First-principles data

NbIrCo2 (space group Amm2, orthorhombic), uniaxial strain ε = +1% along [010] by DFT (r2SCAN) → longest Co bond length in the first coordination shell 2.868 Å, mean transverse strain ε_trans -0.268 %
CrMoIr2 (space group P2/m, monoclinic) by DFT (PBEsol) → ⟨d⟩ from the Mo site to its 12 NNs 2.700 Å
Ba2SnTe3 (space group C2/c, monoclinic) by DFT (r2SCAN) → V/N 41.1 A^3/atom
MnNi2 (space group P21/m) by HSE12s (remark: doubtful: the cells may be in different spin or electronic states, so their differences needn't come from the stated change) → DOS within ~0.4 eV of EF 0.322 states/eV per atom, spin polarization ratio near the Fermi energy -23.31 %, largest on-site spin moment 4.291 μ_B
Ti3CoS6 (space group R3, rhombohedral), ordered R3 structure with 45% unlike-atom pairs by DFT (PBEsol) → formation enthalpy -1.24 eV per atom
Co3Si (space group Pm-3m, cubic) by rev-vdW-DF2 → DOS within ~0.2 eV of EF 1.461 states/eV per atom, mean Fermi speed 1.862 10⁵ m/s, spin polarization ratio near the Fermi energy -30.67 %, Hill shear modulus 121.4 GPa, VRH Young's modulus 313.1 GPa, elastic tensor component C11 346.5 GPa
HfSi6C7 (space group Imm2, orthorhombic) by DFT (PBEsol) → formation enthalpy -0.18 eV per atom
Zr2TiS4Se2 (space group Cm, monoclinic) by vdW-DF2 (remark: doubtful: it includes the strain energy of another functional's geometry) → formation enthalpy -1.55 eV per atom